{"compound": "Sn5SbTe4", "space_group": "I4/mmm", "method": "phonons alone in PBEsol, at 300 K", "electronic mean free path ℓ at T = 300 K [nm]": 7.1}
{"compound": "La2PSe", "space_group": "R-3m", "method": "phonons alone in r²SCAN, at 300 K", "electronic mean free path ℓ at T = 300 K [nm]": 9.9, "electron-phonon resistivity ρe-ph at T = 300 K [micro-ohm cm]": 21.18}
{"compound": "K-In-Bi compound K3In4Bi4", "space_group": "Immm", "method": "phonons alone in PBEsol, at 300 K", "electronic mean free path ℓ at T = 300 K [nm]": 6.6}
{"compound": "B2 rhodium aluminide", "method": "phonons alone in PBEsol, at 300 K", "electronic mean free path ℓ at T = 300 K [nm]": 54.9}